Calculated properties

Task: estimate the r²SCAN result for an O atom (bonded to 3 Ga; 2.72 Å from the defect) at an O vacancy holding two H (charge +2; as one H on metal and a hydroxyl; the missing O was bonded to 1 Ga and 3 Zn; nearest metals Zn at 1.8 Å, Zn at 1.9 Å, Ga at 2.2 Å, Zn at 2.9 Å and Ga at 3.3 Å) in a-In–Ga–Zn–O with cation ratio In:Ga:Zn = 1:3:2 (remark: such values missed their lab check; a learned potential made the glass).
Answer: C_Q(¹⁷O) 4.36 MHz and η (EFG) 0.78